DFT results

* non-crystalline SiC hydrogenated to 42 at.% H (cell formula Si40C44H60), reaction Si-CH3 + HF → Si-F + CH4 of one molecule with one Si-CH3 bond, at one 1.88 Å bond picked as typical, with the attacked Si bonded to 4 C, and the leaving C to 3 H and 1 Si at angles of 106°, 108° and 120° to the bond, with the molecule beside it, before it reacts: r²SCAN+rVV10 (remark: the glass is a bond-switching model) Bader charge on the attacked Si atom 2.78 e, QTAIM charge of the leaving C atom -0.72 e, Bader effective charge of the F atom originating from the molecule -0.78 e, Bader charge q(H) of the transferred atom 0.71 e
* Si36N22C28H54 model of a-SiCN:H at 39 at% H, reaction Si-C + H2O → Si-OH + H-C of one molecule with one Si-C bond, at the TS, single site selected for low ETS, initial d(Si–C) = 1.92 Å, attacked Si bonded to 2 N + 2 C, leaving C to 1 H + 3 Si at θ = 93°, 102°, 146° from this bond: r²SCAN+rVV10 (remark: the glass is a bond-switching model) Bader charge on the attacked Si atom 2.90 e, QTAIM charge of the leaving C atom -2.02 e, Bader effective charge of the O atom originating from the molecule -1.35 e, Bader charge q(H) of the transferred atom 0.56 e
* amorphous porous organosilicate (SiCOH) with a 2:3 molar ratio of methyl groups to silicon (Si27C18O45H54 structural model), reaction Si-O + H2O → Si-OH + H-O of one molecule with one Si-O bond, at one 1.63 Å bond picked for a low product, with the attacked Si bonded to 3 O and 1 C, and the leaving O to 2 Si at an angle of 160° to the bond, at the transition state: r²SCAN+rVV10 (remark: the glass is a bond-switching model) Bader charge on the attacked Si atom 3.14 e, QTAIM charge of the leaving O atom -1.53 e, Bader effective charge of the O atom originating from the molecule -1.41 e, Bader charge q(H) of the transferred atom 0.67 e
* SiBCN glass (H atomic fraction 8%, model stoichiometry Si28B24N54C8H10), reaction Si-C + HF → Si-F + H-C of one molecule with one Si-C bond, at one 1.77 Å bond picked for a low product, with the attacked Si bonded to 2 N and 1 C, and the leaving C to 1 B and 2 Si at angles of 110° and 117° to the bond, before the molecule comes: r²SCAN+rVV10 (remark: the glass is a bond-switching model) Bader charge on the attacked Si atom 2.78 e, QTAIM charge of the leaving C atom -2.62 e
* hydrogen-free a-SiOC containing 9 at.% carbon (Si42C10O64 cell), reaction Si-O + NH3 → Si-NH2 + H-O of one molecule with one Si-O bond, product, one typical site with d(Si–O) = 1.66 Å and ∠Si–O–Si = 129° before reaction, attacked Si bound to 3 O + 1 C, leaving O to 2 Si: r²SCAN+rVV10 (remark: the glass is a bond-switching model) Bader charge on the attacked Si atom 3.13 e, QTAIM charge of the leaving O atom -1.52 e, Bader effective charge of the N atom originating from the molecule -1.66 e, Bader charge q(H) of the transferred atom 0.66 e
* Si32C16O48H32 supercell representing OSG (SiCOH) with one CH2 bridge per three oxygen bridges, reaction Si-C + H2 → Si-H + H-C of one molecule with one Si-C bond, at one 1.87 Å bond picked for a low product, with the attacked Si bonded to 2 O and 2 C, and the leaving C to 2 H and 2 Si at angles of 107°, 111° and 116° to the bond, at the transition state: r²SCAN+rVV10 (remark: the glass is a bond-switching model; other bonds change too) Bader charge on the attacked Si atom 3.04 e, QTAIM charge of the leaving C atom -1.15 e, Bader charge q of the attacking H from the incoming molecule -0.53 e, Bader charge q(H) of the transferred atom 0.10 e